DFT results

Calculations on Ga3VNb4 (101) (I4/mcm) (film 11.1 angstroms in thickness) with r²SCAN+SOC yield a DOS within ~0.2 eV of EF of 0.824 states/eV per atom.

With DFT (r2SCAN), we obtain for Sn2AlTi5 (101) (I4/mcm) (film 11.5 angstroms in thickness) a DOS within ~0.2 eV of EF of 1.113 states/eV per atom.

Calculations on a (100)-oriented slab of Pt2MgCa2 (≈9 Å thick, Ca → Sr substitution at the outermost Ca sites) with hybrid DFT (HSE06) (remark: doubtful) yield a DOS within ~0.2 eV of EF of 0.412 states/eV per atom.

With DFT (PBEsol), we obtain for NiZrGe (001) (Pnma) (film 3.6 angstroms in thickness) a DOS within ~0.2 eV of EF of 0.998 states/eV per atom.

With N12, we obtain for CuPdSr3 (P21/m) a DOS within ~0.2 eV of EF of 0.536 states/eV per atom.

With DFT (PBEsol), we obtain for Si4C (I41/amd) a DOS within ~0.2 eV of EF of 0.103 states/eV per atom.

Calculations on AlMn2Si (110) (P4/mmm) (film 8.1 angstroms in thickness) with r²SCAN+rVV10 yield a DOS within ~0.2 eV of EF of 0.560 states/eV per atom, a spin polarization near EF of -39.39 % and a highest spin magnetic moment among all atomic sites of 2.888 μB.

With DFT (LDA), we obtain for GaMnNi2 (100) (I4/mmm) (film 3.7 angstroms in thickness) a DOS within ~0.2 eV of EF of 0.626 states/eV per atom, a spin polarization near EF of -10.59 % and a highest spin magnetic moment among all atomic sites of 3.725 μB.

With DFT (r2SCAN), we obtain for Pt3V2 (110) (I4/mmm) (film 5.7 angstroms in thickness) a DOS within ~0.2 eV of EF of 1.098 states/eV per atom.

With DFT (r2SCAN), we obtain for the (10-10) surface of Ta2AgAl3 (P63/mmc) (9.0 Å film) a DOS within ~0.2 eV of EF of 0.407 states/eV per atom.

Calculations on Zn3Mo (111) (Pm-3m) (film 4.4 angstroms in thickness) with DFT (PBEsol) (remark: doubtful) yield a DOS within ~0.2 eV of EF of 1.136 states/eV per atom.

Calculations on Ag3MgCa2 (10-10) (P-3m1) (film 13.0 angstroms in thickness) with HSEsol (remark: doubtful) yield a DOS within ~0.2 eV of EF of 0.502 states/eV per atom.